Computed values

HSE06 run on YLuSc2Ta4O16 [C2] (remark: doubtful: it includes the strain energy of another functional's geometry) finished: energy of mixing from LuScTa2O8 and YScTa2O8 in the C2 structure = 0.094 meV/atom